Simulation summary

rhombohedral strontium hexafluorogermanate [R-3m, #166], (11-20) surface plane, 10.7 Å slab / HSE06 hybrid DFT / theoretical band-gap energy 8.27 eV
tetragonal Ru<sub>6</sub>NbTa<sub>2</sub>Ti<sub>3</sub> [I4mm, #107], neutral Ti-on-Ru antisite (Ti<sub>Ru</sub>) (site 2 of 3), 24 atoms per supercell / HSE06 hybrid DFT / density of states within about 0.4 eV of the Fermi energy 0.346 states/eV per atom
monoclinic AlGa<sub>3</sub>In<sub>2</sub>As<sub>6</sub> [P2, #3], Ga-site Sn (Sn<sub>Ga</sub>) (site 1 of 2), on 1 of 6 sublattice sites / SOGGA (remark: doubtful) / ΔE<sub>sub</sub> 0.99 eV
hexagonal AgSrP [P6<sub>3</sub>/mmc, #194], (11-20) surface plane, 6.5 Å slab / HISS / theoretical smallest direct gap 0.917 eV
tetragonal GaPdLa<sub>2</sub> [P4/mmm, #123] / PET-OMat-S (machine-learned potential) / lowest zone-centre optic mode frequency (negative when imaginary) 60.21 1/cm
orthorhombic In<sub>6</sub>Pt<sub>2</sub>PrLaMg<sub>2</sub> [Pmm2, #25] / MACE-MPA-0 (machine-learned potential) / V/N 23.6 Å^3/atom
hexagonal VTa<sub>4</sub>N<sub>5</sub> [P-6m2, #187], neutral vanadium-on-Ta antisite (site 2 of 2), 40 atoms per supercell / DFT (PBEsol) / density of states within about 0.4 eV of the Fermi energy 0.122 states/eV per atom
cubic lutetium trifluoride [Pm-3m, #221], neutral F self-interstitial (F<sub>i</sub>), 32 atoms per supercell / r²SCAN0 (remark: doubtful) / theoretical largest gap near E<sub>F</sub> 5.067 eV
tetragonal Zn<sub>5</sub>CuIr<sub>2</sub> [I4/mmm, #139], neutral Cu-on-Zn antisite (Cu<sub>Zn</sub>) (next to 4 Ir and 8 Zn), 32-site supercell, all Δμ = 0 relative to the elemental phases / TM (remark: doubtful: it includes the strain energy of another functional's geometry) / defect formation energy 0.03 eV
triclinic Ni<sub>8</sub>Pt<sub>2</sub>FeMn<sub>5</sub> [P-1, #2] / DFT (PBEsol) / E<sub>f</sub> -0.05 eV per atom
Fe4CoPd2Ni [P4mm], (110) surface, 5.6 Å film / r2SCAN meta-GGA / theoretical band-gap energy 0.00 eV
InAgCa<sub>2</sub>, (100)-oriented film, approximately 10 Å thick, {110} in cubic notation, with barium replacing the outermost calcium / r2SCAN meta-GGA / density of states within about 0.2 eV of the Fermi energy 0.643 states/eV per atom